Calculated properties

Pd<sub>6</sub>WMg (space group P4/mmm)
functional: LAK
volume: 16.0 Å³/atom

IrGe<sub>2</sub> (space group I4/mcm)
functional: PET-OMat-S (machine-learned potential)
volume: 16.4 Å³/atom

Ca2Y6Ga3Si (space group I4mm)
functional: DFT-r2SCAN
density: 4.274 g/cm³
mean distance to the nearest neighbour: 3.116 Å
lattice constant a: 4.980 Å
lattice constant c: 26.66 Å
mean distance from the Ca site to its 14 nearest neighbours: 3.953 Å

K2CdSnS4 (space group I-42m)
functional: DFT (LDA)
volume: 23.5 Å³/atom

Al<sub>6</sub>CuRu (space group Fm-3m)
functional: PET-OMAD-S (machine-learned potential)
volume: 14.2 Å³/atom

MgZnSi2As4 (space group Pc)
functional: DFT-r2SCAN
hole mass (harmonic mean over directions): 0.279 m_e

MgZr3N (space group Pmmm)
functional: DFT-HSE06
bulk modulus: 105 GPa

InZnAgCu (space group F-43m)
functional: DFT-HSE06
remark: doubtful
mean Fermi velocity: 17.26 10⁵ m/s

Pt<sub>2</sub>Ta<sub>2</sub>HfS<sub>10</sub> (space group C2/m)
functional: r2SCAN+D3(BJ)
remark: without LO-TO splitting
top optical phonon: 377 cm-1

HgCPN (space group P2<sub>1</sub>/m)
functional: DFT-HSE06
hole mass (harmonic mean over directions): 0.801 m_e

CdZn<sub>2</sub>BeS<sub>4</sub> (space group P-42m)
functional: PET-OMAD-S+D3(BJ) (machine-learned potential)
lowest optical phonon at the zone centre (negative if imaginary): 71.18 cm⁻¹

Fe<sub>4</sub>Re (space group I4/mmm)
functional: DFT-PBEsol
bulk modulus: 242 GPa

NiSr<sub>2</sub>BaO<sub>4</sub> (space group C2/c)
functional: MACE-MPA-0+D3(BJ) (machine-learned potential)
volume: 16.6 Å³/atom

Hg<sub>3</sub>La<sub>2</sub>Ca (space group P4/mmm)
functional: DFT (LDA)
calculated band gap: 0.00 eV

Zn<sub>3</sub>HgS<sub>4</sub> (space group Cm), at p = 1 GPa
functional: PBEsol+D3(BJ)
volume: 19.8 Å³/atom

C4MoTi6W (space group R3m, no. 160)
functional: DFT (LDA)
energy of formation: -0.57 eV/atom

ZnPt<sub>3</sub>CaSr (space group R3m), ε = +1.5% along [1-100], all other strain components zero
functional: MACE-MPA-0 (machine-learned potential)
energy relative to the unstrained cell: 2.133 meV/atom
uniaxial stress, positive in tension: 2.269 GPa

Cu<sub>2</sub>TlCsBr<sub>3</sub>Cl (space group P1)
functional: PET-OMAD-S (machine-learned potential)
volume: 32.5 Å³/atom

ZnLiRbO<sub>2</sub> (space group P3m1)
functional: DFT-PBEsol
mean electron mass: 0.29 m_e

MoTiSi<sub>2</sub> (space group Pmm2)
functional: DFT-PBEsol
energy of formation: -0.47 eV/atom

Hg3SbAs2P3 (space group Cm)
functional: optB88-vdW
remark: doubtful: it includes the strain energy of another functional's geometry
energy of mixing from HgAsP and HgSbP in the R3m structure: 1.742 meV/atom

W<sub>3</sub>Te<sub>5</sub>S (space group Cm)
functional: optB88-vdW
remark: without LO-TO splitting
top optical phonon: 347 cm-1

ZnCd<sub>5</sub>S<sub>4</sub>Se<sub>2</sub> (space group P3m1)
functional: B3PW91
calculated smallest direct gap: 1.992 eV

Ba2PtAu (space group Amm2), at 1.5 GPa
functional: DFT-PBEsol
lowest optical phonon at the zone centre (negative if imaginary): 54.69 cm⁻¹